DFT results

r2SCAN+rVV10 gives a C atom (bonded to 4 C; one of 2 alike) of intact adsorbed 2,2,6,6-tetramethyl-3,5-heptanedione (enol) on OH-terminated amorphous Al2O3 (7.2 OH nm⁻²) (surface coverage 0.45 nm⁻²) (remark: one small patch, and a learned potential made the glass; the surface is metastable, as it has a lower form) a shortest C-C bond distance of 1.52 Å, a maximum C–C bond length of 1.54 Å and a perpendicular height above the outermost heavy atom of the adsorbate-free substrate of 1.9 Å.
TASK on r2SCAN geometries predicts that GaAs:Ca (F-43m, [Ca] = 1.4×10²¹ cm⁻³, 6.25% of the Ga sublattice) (neutral dopants on a regular lattice, r2SCAN cell of the dopant-free crystal, SOC off) (remark: not checked against measurements) has a conduction valley offset ΔEL from the band edge (undoped host) of 0.340 eV and a change in L-valley energy upon doping, measured from the conduction band edge of -0.041 eV.
HSE06 (partly with r2SCAN force constants) + T-matrix and Boltzmann transport predicts that a B-on-Hf substitution (B_Hf) in m-HfO2 (q = +3, B relaxed off-site to a vacancy–interstitial-like geometry, no electron–phonon scattering, defect density 1e20 cm⁻³) (remark: the same calculation in r2SCAN missed its lab check on dopants that give free carriers; the defect's scattering is probably a little low; the host's anharmonic force constants fit less well than usual) has an average inverse relaxation time for phonon-defect scattering at 1.5 THz (force-constant change ΔK only) of 20 ns⁻¹, an average inverse relaxation time for phonon-defect scattering at 2 THz (force-constant change ΔK only) of 100 ns⁻¹, an average inverse relaxation time for phonon-defect scattering at 3 THz (force-constant change ΔK only) of 140 ns⁻¹, an average inverse relaxation time for phonon-defect scattering at 4 THz (force-constant change ΔK only) of 130 ns⁻¹, an average inverse relaxation time for phonon-defect scattering at 6 THz (force-constant change ΔK only) of 150 ns⁻¹ and an average inverse relaxation time for phonon-defect scattering at 8 THz (force-constant change ΔK only) of 170 ns⁻¹.
HSE06 on r2SCAN+rVV10 geometries predicts that monoclinic P21/c HfO2 with 6.25% cation-site Lu doping and 1.56% of O sites vacant for charge compensation (coherent with the (001) plane of the polar phase at -2% biaxial strain, in its own most stable orientation, one SQS supercell (Hf30Lu2O63)) (remark: not checked against measurements) has an E_HOMO − E_HOMO(polar Pca2_1 film), anion-aligned of -0.13 eV and a conduction-band offset relative to the polar Pca21 film (anion-aligned) of 0.13 eV.
HSE06 on r2SCAN geometries gives an O atom (bonded to 4 In; 2.82 Å from the defect) at an O vacancy holding one H (charge -1; as H on metal; the missing O was bonded to 2 In and 2 Ga; nearest metals In at 1.9 Å, Ga at 1.9 Å, Ga at 2.1 Å, In at 2.6 Å and Ga at 3.5 Å) in non-crystalline In-Ga oxide of metal composition In:Ga = 2:1 (remark: such values missed their lab check; a learned potential made the glass; metals trap two of the electrons, and in HSE06 such forms are almost never as stable as charge +1) a ¹⁷O quadrupolar coupling constant C_Q of -2.18 MHz.
HSE06 ΔSCF on r2SCAN+rVV10 geometries gives a C atom (bonded to O and Mo; C-O 1.21 Å, C-Mo 1.95 Å; one of 2 alike) of intact adsorbed Mo(CO)6 on pristine AlN(10-10) (surface coverage 1.08 nm⁻²) (remark: not checked against measurements; a bond of the surface opens) a core-electron binding-energy shift of C 1s relative to C bonded to O and Mo in molybdenum hexacarbonyl vapour of -2.75 eV.
RPBE//r2SCAN+rVV10 predicts that the reaction O-H* + O-Ta(NMe2)4* → (O)2Ta(NMe2)3* + HNMe2 (later ligand exchange; following O-H* + Ta(NMe2)5 → O-Ta(NMe2)4* + HNMe2; the grafted Ta is bonded to one O and one OH of the surface) on amorphous Ta2O5 surface with an OH density of 4.7 nm⁻² (1.27 nm² slab cell) (remark: r2SCAN+rVV10 missed its lab check on barriers; one patch of a glass that a learned potential made) has an activation energy from the start of the reaction path of 0.01 eV, a reverse activation barrier measured from the adsorbed final state of 0.92 eV and an overall reaction barrier, maximum energy rise from any state to a subsequent state, including product desorption of 0.01 eV.
PBEsol on r2SCAN geometries predicts that interstitial Ta in NbN (P-6m2) (remark: not checked against measurements; the whole cell distorts, so it may depend on the cell's size; it pushes an atom of Nb off its site) has a Ta defect formation energy (reference: elemental bulk Ta) of 11.31 eV.